Computed values

compound; symmetry; theory; result
CoRuSnV; F4̄3m; r2SCAN; enthalpy of formation -0.17 eV/atom
Mn2Co2NiRhAl2; P-4m2; r2SCAN; "on-site magnetic moment m_Mn 3.33 μB; on-site magnetic moment m_Ni 0.59 μB; on-site magnetic moment m_Rh 0.19 μB; on-site magnetic moment m_Al -0.09 μB"
CoGe₂Ti₆; P6̄2m; r2SCAN; "distance between the nearest titanium and cobalt atoms 2.39 Å; distance between the nearest titanium and germanium atoms 2.70 Å"
NbNiRh; Amm2; r2SCAN; enthalpy of formation -0.35 eV/atom
Cu₂Pd₆Ti; C2/m; r2SCAN; "imaginary part of the interband dielectric function at 0.5 eV 84; imaginary part of the interband dielectric function at 0.75 eV 56; imaginary part of the interband dielectric function at 1 eV 54; imaginary part of the interband dielectric function at 1.25 eV 47; imaginary part of the interband dielectric function at 1.5 eV 41; imaginary part of the interband dielectric function at 2 eV 26"
Ag₇CsS₄; P4/n; r2SCAN; enthalpy of formation -0.33 eV/atom
LaNa₃S₃; R3̄; r2SCAN+SOC; "spin-splitting energy ΔE (VB) 0.00 meV; valence-band spin-splitting strength αv 0.00 eV Å; conduction-band spin splitting 0.00 meV; CB spin-splitting coefficient α 0.00 eV Å"
IrRu₃; Pmmn; r2SCAN; "DOS at the Fermi level (SOC included) 0.78 per eV per atom; cohesive energy including spin-orbit coupling 6.23 eV/atom"